HSE06+D3(BJ) gives C12H12Br4CuN2 (P-1) (remark: doubtful: a missing or small moment may come from starting with too little spin, or none) a theoretical E_gap of 0.00 eV. DFT-r2SCAN predicts that hexagonal CeV2 intermetallic (P6/mmm, no. 191) (on the lattice of LuV2) has an electronic density of states near the Fermi level (within about 0.2 eV) of 1.831 states/eV per atom, an average electron speed at the Fermi level of 2.312 10⁵ m/s, a spin polarization ratio near the Fermi energy of 20.17 % and a maximum local spin moment of 0.537 μB. DFT-PBEsol predicts that hexagonal platinum nickel germanide (PtNi3Ge2) (P-6m2, no. 187) has a volume per atom of 12.7 Å³ per atom. DFT-HSE06 predicts that Pd10Au2In3Bi (Pmmm) has an electronic density of states near the Fermi level (within about 0.4 eV) of 0.181 states/eV per atom. TASK gives CaAg2S2 (P-3m1) (at 20 GPa) a CBM effective mass of 0.28 m₀. DFT-r2SCAN gives HfPdNiGa (F-43m) a density of 11.46 g/cm³, an average nearest-neighbor distance of 2.689 angstrom, a lattice constant a of 6.210 angstrom and a ⟨d⟩ from the Hf site to its 8 NNs of 2.689 angstrom. DFT-HSE06 predicts that rhombohedral niobium gallium carbide (Nb4GaC2) (R-3m, no. 166) has a volume per atom of 14.2 Å³ per atom. DFT-PBEsol predicts that rhombohedral NaBrI6 (R-3m, no. 166) has a CBM effective mass of 0.19 m₀. DFT-PBEsol predicts that BaCa2ScO4F (I4/mcm) has a CBM effective mass of 0.86 m₀. DSH gives orthorhombic O (Cmcm, no. 63) an onset energy of strong light absorption (abs. coeff. 10/μm) of 3.028 eV, a R(589 nm) of 20.88 %, a real refractive index (589 nm) of 2.683, an extinction coefficient κ (λ = 589 nm) of 0.000, a real refractive index (193 nm) of 0.000 and an extinction coefficient κ (λ = 193 nm) of 0.145. Measurements on O2 (solid) find a refractive index of 1.25 (4 K). DFT-r2SCAN predicts that rhombohedral cadmium sulfide (CdS) (R3m, no. 160) (at 6 GPa) has a CBM effective mass of 0.17 m₀. Experiment gives CdS (hexagonal, P63mc) at ambient pressure an electron mass of 0.21 m_e. DFT-r2SCAN gives tetragonal Co2CdAsP (I4mm, no. 107) a total magnetic moment per atom of 0.25 μB/atom.